{"formula": "Ga3InS3Se", "sg": "P3m1", "xc": "r²SCAN with independent particles and rev-vdW-DF2's gap", "electronic contribution to the relative permittivity at the independent-particle level": 7.87, "spread in the absorption edge across light polarizations [eV]": 1.19}
{"formula": "BaLiP", "sg": "P6_3/mmc", "xc": "DFT-LDA", "1/α at 30.4 nm (TDDFT) [nm]": 93.8, "1/α at 58.4 nm (TDDFT) [nm]": 10.7, "TDDFT reflectance at 30.4 nm [%]": 0.29, "TDDFT reflectance at 58.4 nm [%]": 7.3, "attenuation length at λ = 30.4 nm normalized to its value at λ = 58.4 nm": 8.8}
{"formula": "Sb2Zr", "sg": "Pnma", "xc": "r²SCAN, from the optical spectrum", "plasma frequency of the Drude term [eV]": 1.88}
{"formula": "ScSi2Y2", "sg": "P4/mbm", "xc": "r2SCAN meta-GGA", "cell volume per atom [Å³ per atom]": 22.3}